Simulation summary

At the HISS level, extra H atom at an interstitial site near the amorphous Al2O3/amorphous In3GaZn2O8 interface (6.8 Å into the amorphous In3GaZn2O8 from interface 2, bonded to 1 O at charge +1, bonded to 1 In + 1 Zn at charge -1) (remark: one site in one model; shallow levels aren't counted) shows a stable charge state q for any EF in the a-In3GaZn2O8 gap of 1 e.
At the TASK level, Al_In point defect close to the interface of amorphous HfO2 on amorphous In3GaZn2O8 (3.3 Å into the amorphous In3GaZn2O8 from interface 1) (remark: one site in one model; shallow levels aren't counted) shows a stable charge state q for any EF in the a-In3GaZn2O8 gap of 0.00 e.